{"compound": "Zn3SbI3", "space_group": "Pm", "method": "LAK", "computed energy band gap [eV]": 1.56}
{"compound": "Mg4SSe2Te", "space_group": "C222", "system": "C222 order", "method": "HSE06 hybrid DFT", "computed energy band gap [eV]": 3.19}
{"compound": "cubic palladium diselenide", "system": "at 2 GPa", "method": "HSE06 hybrid DFT", "computed energy band gap [eV]": 0.00, "measured": "PdSe2 (Pbca) at ambient pressure: band gap = 0.4 eV (thermal gap)"}
{"compound": "Mn2Co3", "space_group": "No. 166", "method": "r2SCAN meta-GGA", "computed energy band gap [eV]": 0.00}